Computed values

formula, system, theory, remark, result
breakdown of Ni(CH2CHCH2)2 already adsorbed on Al/Ni-terminated NiAl(110) into Ni(CH2CHCH2)* and CH2CHCH2*, -, harmonic transition-state theory on r2SCAN+rVV10//rev-vdW-DF2, the same calculation in rev-vdW-DF2 missed its lab check on barriers, "log10 of the forward rate constant in s⁻¹ (200 °C) 10.9; log10 of the forward rate constant in s⁻¹ (300 °C) 11.4; log10 of the forward rate constant in s⁻¹ (400 °C) 11.7; log10 of the backward rate constant in s⁻¹ (300 °C, per site at unit coverages) 6.0; log10 of the reaction probability per collision from the gas (300 °C) 0.0"
bond scission in adsorbed SiH2 yielding SiH* + H* on the Ni/Si termination of NiSi(010) (Miller indices for b < a < c), -, harmonic transition-state theory on RPBE//rev-vdW-DF2, the saddle has no imaginary mode on a rigid slab, "log10 of the forward rate constant in s⁻¹ (200 °C) 11.4; log10 of the forward rate constant in s⁻¹ (300 °C) 11.6; log10 of the forward rate constant in s⁻¹ (400 °C) 11.8; log10 of the backward rate constant in s⁻¹ (300 °C, per site at unit coverages) 9.9"
surface reaction CHCHCC_ads → C2H2_ads + C2_ads over Mo(321), -, harmonic transition-state theory on optB88-vdW//rev-vdW-DF2, the same calculation in rev-vdW-DF2 missed its lab check on barriers, "log10 of the forward rate constant in s⁻¹ (200 °C) 4.2; log10 of the forward rate constant in s⁻¹ (300 °C) 5.7; log10 of the forward rate constant in s⁻¹ (400 °C) 6.8; log10 of the backward rate constant in s⁻¹ (300 °C, per site at unit coverages) 0.0"
the reaction IrF* → Ir* + F* on Ir(111) precovered with 2.9 I per nm², 1.03 nm² cell, harmonic transition-state theory on r2SCAN+rVV10//rev-vdW-DF2, the same calculation in rev-vdW-DF2 missed its lab check on clean surfaces' barriers, "log10 of the forward rate constant in s⁻¹ (200 °C) -1.9; log10 of the forward rate constant in s⁻¹ (300 °C) 0.6; log10 of the forward rate constant in s⁻¹ (400 °C) 2.4; log10 of the backward rate constant in s⁻¹ (300 °C, per site at unit coverages) 9.3"
"loss of one Cl atom from adsorbed SiH2Cl2 to the surface, forming SiH2Cl* and Cl*, on Si-terminated NiSi2(111)", -, harmonic transition-state theory on r2SCAN+rVV10//rev-vdW-DF2, the same calculation in rev-vdW-DF2 missed its lab check on barriers, "log10 of the forward rate constant in s⁻¹ (200 °C) 5.2; log10 of the forward rate constant in s⁻¹ (300 °C) 6.4; log10 of the forward rate constant in s⁻¹ (400 °C) 7.2; log10 of the backward rate constant in s⁻¹ (300 °C, per site at unit coverages) -2.3; log10 of the reaction probability per collision from the gas (300 °C) -6.4"
the reaction BHF* → BH* + F* on W(110), -, harmonic transition-state theory on RPBE//rev-vdW-DF2, -, "log10 of the forward rate constant in s⁻¹ (200 °C) -0.3; log10 of the forward rate constant in s⁻¹ (300 °C) 1.8; log10 of the forward rate constant in s⁻¹ (400 °C) 3.4; log10 of the backward rate constant in s⁻¹ (300 °C, per site at unit coverages) 4.0"
surface reaction Ru(cyclo[C(CH2CH3)CCHCHCH])_ads → Ru_ads + cyclo[C(CH2CH3)CCHCHCH]_ads on Ru(10-15), -, harmonic transition-state theory on r2SCAN+rVV10//rev-vdW-DF2, "the same calculation in rev-vdW-DF2 missed its lab check on barriers; no saddle, and the path may rise further", "log10 of the forward rate constant in s⁻¹ (200 °C) 3.9; log10 of the forward rate constant in s⁻¹ (300 °C) 5.5; log10 of the forward rate constant in s⁻¹ (400 °C) 6.6; log10 of the backward rate constant in s⁻¹ (300 °C, per site at unit coverages) 4.8"
elementary step SiI* → I* + Si* on C54-TiSi2(111) with Si termination, -, harmonic transition-state theory on rev-vdW-DF2, this method missed its lab check on barriers; the saddle is mainly another motion than the bond's breaking, log10 of the forward rate constant in s⁻¹ (200 °C) 8.3; log10 of the forward rate constant in s⁻¹ (300 °C) 9.0; log10 of the forward rate constant in s⁻¹ (400 °C) 9.5